## Si: silicon with 2 Pd and 1 H added, in charge state −1, structure b64bd4
PBEsol results
energy relative to the starting structure: 0.68 eV